Calculated properties

HISS gives interstitial H in cubic Y2O3 (space group Ia-3) (net spin 1 μB at charge 0 and 0 μB at charge -1, in a metastable form at charge 0) (remark: one charge is never the lowest (negative U); the host also self-traps holes; such barriers missed their lab check, and real ones can be far lower) a classical capture barrier from the configuration-coordinate curves (hole capture at charge -1) of 0.16 eV and a Marcus capture barrier (hole capture at charge -1) of 0.08 eV. r²SCAN+rVV10 gives a Cl atom (in Cl3HMoO; bonded to Mo) of the adsorbed product of the step O-MoCl4* + H2O → O-MoCl3(OH)* + HCl (earlier: MoCl5 binds at O-H and loses Cl as HCl) on hydroxyl-covered monoclinic HfO$_2$($\bar{1}$11) with OH densities of 2.3 nm⁻² (terminal) and 2.3 nm⁻² (bridging) (areal coverage of 0.76 per square nanometer) (remark: the product may have lower forms) a bond length Cl-Mo of 2.31 Å and a height above the adsorbate-free surface's top heavy atom of 3.1 Å. DFT-r2SCAN gives the (Cl$_{S}$ + V$_{S}$) complex in zinc-blende ZnS (space group F$\bar{4}$3m) (ground-state structure at each charge state q) (remark: the pair may not be bound; not checked against measurements) a relaxation volume (charge +3, Fermi level at the valence band top) of 33.4 Å³, a relaxation volume (charge +3, Fermi level at the conduction band bottom) of 61.5 Å³, a slope of the formation energy with tensile biaxial strain in the (001) plane (charge +3, Fermi level at the valence band top, minimum over orientations) of -135 meV/%, a slope of the formation energy with tensile biaxial strain in the (001) plane (charge +3, Fermi level at the valence band top, maximum over orientations) of -130 meV/%, a slope of the formation energy with tensile strain under uniaxial stress along [110] (charge +3, Fermi level at the valence band top, minimum over orientations) of -71 meV/% and a slope of the formation energy with tensile strain under uniaxial stress along [110] (charge +3, Fermi level at the valence band top, maximum over orientations) of -65 meV/%. DFT-PBEsol gives P randomly substituted for Al in ruthenium aluminide (space group Pm$\bar{3}$m) (12% of Al sites, equivalent to 6.1 per 100 total lattice sites) a typical distance from P to the nearest P of 3.81 Å, a typical distance from P to the nearest Al of 2.95 Å, a typical distance from P to the nearest Ru of 2.42 Å, a typical distance from Al to the nearest Al of 2.90 Å, a typical distance from Al to the nearest Ru of 2.54 Å and a typical distance from Ru to the nearest Ru of 2.87 Å. transition-state theory on HSE06-D3(BJ)//r²SCAN+rVV10 gives the reaction O-GaEt2* + NH2 → O-GaEt(CH2CH2)* + NH3 (hydrogen abstraction by a radical; following O-H* + GaEt3 → O-GaEt2* + C2H6; the grafted Ga is bonded to one O and one OH of the surface) on α-cristobalite SiO2(101) with 4.9 single silanols per nm² (1.63 nm² cell) (remark: not checked against measurements; depends by tenths of an eV on whether the radical is hydrogen-bonded; depends on whether the radical takes a hydrogen bond) a log10 of the rate of crossing the barrier in s⁻¹ (from the gas at 1 Torr, per free site, 200 °C) of 5.1, a log10 of the rate of crossing the barrier in s⁻¹ (from the gas at 1 Torr, per free site, 300 °C) of 4.5, a log10 of the rate of crossing the barrier in s⁻¹ (from the gas at 1 Torr, per free site, 400 °C) of 4.1, a log10 of the rate constant of crossing the barrier in s⁻¹ (from the adsorbed state, 100 °C) of 9.4, a log10 of the rate constant of crossing the barrier in s⁻¹ (from the adsorbed state, 200 °C) of 9.8 and a log10 of the rate constant of crossing the barrier in s⁻¹ (from the adsorbed state, 300 °C) of 10.1. r²SCAN+rVV10 gives the removal of one surface atom as AuO(g) on initially clean Au(111) after adsorption of 20.6 O atoms per nm² (lateral cell area of 0.87 nm²) (remark: not checked against measurements; a rebuilt layer, which a real surface needn't reach; an upper bound) a removal energy (at the easiest site found, with any ligands taken from the surface) of 5.33 eV. DFT-r2SCAN predicts that an In atom (bonded to 5 O; 3.19 Å from the defect) at interstitial H (charge -1; as a hydroxyl; nearest metals Zn at 2.5 Å, Zn at 2.7 Å, In at 2.8 Å, Zn at 2.8 Å and In at 3.1 Å) in amorphous oxide of In and Zn in the atomic ratio 1:2 (remark: not checked against measurements; a learned potential made the glass; it may ionize in a larger cell; metals trap two of the electrons, and in HSE06 such forms are almost never as stable as charge +1; includes a lasting rearrangement of the glass; without the cell's charged background, about 0.2 eV higher per unit of positive charge; with the core hole its sign may differ) has an initial-state In 1s binding-energy shift (relative to its element's mean in the defect-free film) of 0.09 eV and an initial-state In 1s binding-energy shift (relative to the same atom without the defect) of -0.42 eV. rev-vdW-DF2 gives a bilayer of GaSe-type GaInS2 (S-Ga-In-S from the bottom) on GaSe in AbbA CaaC stacking (bottom-up stacking notation, uppercase anions, strained into a commensurate 1×1 cell) (remark: not checked against measurements; sensitive to the choice of valence shells) an energy relative to AbbA BccB stacking of 1.74 meV per unit cell and an interlayer spacing between the facing atomic planes of 3.152 Å.